Calculated properties

compound & space group & system & functional & remark & result \\
\hline
ε-tantalum nitride(101̄0) & P6̄2m, hexagonal & slab thickness = 16.5 Å & r2SCAN+rVV10 & doubtful: it includes the strain energy of another functional's geometry & specific surface energy 3.24 J m⁻² \\
VS2 & R3m & - & r2SCAN+D3(BJ) & - & magnetic moment 0.32 Bohr magnetons per atom \\
TaWAu & P4/nmm, tetragonal & - & PET-OMAD-S (machine-learned potential) & - & bulk modulus K 235 GPa \\
KHS (potassium hydrosulfide) & Cmcm, orthorhombic & (100) slab, slab thickness = 7.0 Å & WC & - & electron affinity χ 1.33 eV \\
Cs₄Sb₂O₅ & Cm, monoclinic & neutral vacancy on the Cs sublattice (site 4 of 4), 44-atom supercell & HSE06 & - & calculated largest eigenvalue gap in the neighborhood of the Fermi level 3.933 eV; calculated E_LUMO − E_HOMO 0.000 eV \\
In₆GaBi & P4/mmm, tetragonal & Hg at the In position (next to 4 Ga and 8 In), 1-in-24 replacement & PBEsol & doubtful & density of electronic states g(E) within roughly 0.4 eV on either side of the Fermi level 0.423 states/eV per atom \\
LaTlI & - & Sc at the La position in a sheet, 1-in-8 replacement & HISS & doubtful & electron affinity χ 3.70 eV \\
RbCdInCl₆(112̄0) & P312, trigonal & slab thickness = 13.3 Å & PBEsol & - & electron affinity χ 4.13 eV \\
Fe3CoNi3 & R3m & (11-20) surface, 3.7 Å film & PBEsol & - & calculated Eg 0.00 eV \\
Mn3Ru3ZnP4 & P-6m2 & - & HSE12s & - & highest spin magnetic moment among all atomic sites 4.042 μ_B \\
ScHfAu₄(010) & C2/m, monoclinic & slab thickness = 7.0 Å & r2SCAN+SOC & doubtful: it includes the strain energy of another functional's geometry & specific surface energy 1.94 J m⁻² \\
CdHg₂Te₃(110) & F222, orthorhombic & slab thickness = 4.5 Å & PBEsol & - & calculated Eg 0.00 eV \\
HfWS₄(001) & P2₁, monoclinic & slab thickness = 11.7 Å & r2SCAN & doubtful: it includes the strain energy of another functional's geometry & specific surface energy 0.75 J m⁻² \\
La₂LuScO₆ & P6̄m2, hexagonal & F at the O position (next to 3 Lu), 1-in-24 replacement & r2SCAN+D3(BJ)-ATM & doubtful: the cell, or its vacuum, may be too small for this result & calculated largest eigenvalue gap in the neighborhood of the Fermi level 2.390 eV; calculated E_LUMO − E_HOMO 0.702 eV \\
In₇GaSe₈ & P3m1, trigonal & neutral antisite In on the Se sublattice (site 7 of 8), 48-atom supercell & r2SCANh & doubtful: the moment doesn't fit the electron count, so bands are partly filled on this k-mesh & total spin moment ms of the cell 0.500 μ_B; highest spin magnetic moment among all atomic sites 0.040 μ_B \\
CsCl-type cobalt monosilicide & - & vanadium at the Co position, 1-in-16 replacement & PBEsol & - & density of electronic states g(E) within roughly 0.4 eV on either side of the Fermi level 0.639 states/eV per atom; spin polarisation in the vicinity of the Fermi level -24.12 %; total spin moment ms of the cell 6.778 μ_B; highest spin magnetic moment among all atomic sites 0.786 μ_B \\
CaScSb & I4/mmm & (100) surface, 6.7 Å film & r2SCAN & - & work function 3.24 eV \\
cation-ordered rock-salt lithium orthoniobate & - & Mo at the Nb position, 1-in-4 replacement & r2SCAN & - & substitution energy 3.58 eV \\
Ag7Al & P-1 & neutral N interstitial, 24-atom cell & HSE06 & - & density of electronic states g(E) within roughly 0.4 eV on either side of the Fermi level 0.224 states/eV per atom \\
Pd₅Cu₂Sb & I4/mmm, tetragonal & - & PBEsol & without LO-TO splitting & highest phonon wavenumber at q = 0 (without LO–TO splitting) 232 1/cm \\
AgC₄N₃ (silver tricyanomethanide) & Ima2, orthorhombic & Ge at the N position (site 1 of 2), 1-in-12 replacement & r2SCAN+D3(BJ)-ATM & - & total spin moment ms of the cell 1 μ_B; highest spin magnetic moment among all atomic sites 0.069 μ_B \\
TiNbSb(001) & P4/nmm, tetragonal & slab thickness = 17.6 Å & r2SCAN & - & average nearest-neighbor distance ⟨dNN⟩ 2.807 angstrom; z_max − z_min of the slab's atomic positions 15.78 angstrom; closest atom–atom distance 2.688 angstrom \\
Sr₂CaLaIr & P4/mmm, tetragonal & Mn at the Ir position, 1-in-6 replacement & vdW-DF-C09 & doubtful: it includes the strain energy of another functional's geometry & substitution energy 3.05 eV \\
La₂Pt₆Zn & - & (0001) thin film, slab thickness of about 12 Å, indexed in the ordered cell, Pt atoms nearest the surface replaced with Ni & r2SCAN & - & work function 4.33 eV \\
delafossite silver indium oxide & R3̄m, rhombohedral & P at the In position, 1-in-7 replacement & r2SCAN & - & substitution energy 1.62 eV \\
double perovskite In₂MnNiO₆(010) & - & slab thickness = 10.6 Å & HSE06 & - & magnetic moment 0.50 Bohr magnetons per atom \\
Mo6Ni7 & R-3m & - & EAM (force field) & - & cell volume per atom 13.4 Å³/atom \\
Sb₂Se₂Te & R3m, rhombohedral & Re at the Sb position (next to 6 Se), x_Re = 7.14% & rVV10 & - & total spin moment ms of the cell 2 μ_B; highest spin magnetic moment among all atomic sites 1.210 μ_B \\
Ca₂In₃ & Fdd2, orthorhombic & - & MACE-MPA-0 (machine-learned potential) & - & bulk modulus K 34 GPa \\
Ag2CO3 & P21/m & Sn substituting for Ag, 1 in 12 & HSE06 & doubtful: it relaxed to a cell whose proportions differ from the given one's by over 8% & substitution energy -0.06 eV \\
SrLaAgIn & - & (110) film, about 8 Å thick, with Ga for the outermost In & optB86b-vdW & - & density of electronic states g(E) within roughly 0.2 eV on either side of the Fermi level 0.812 states/eV per atom \\
Gd₂CoAl₄Ge₂(100) & I4/mmm, tetragonal & slab thickness = 4.1 Å & HSE06 & - & calculated Eg 0.00 eV \\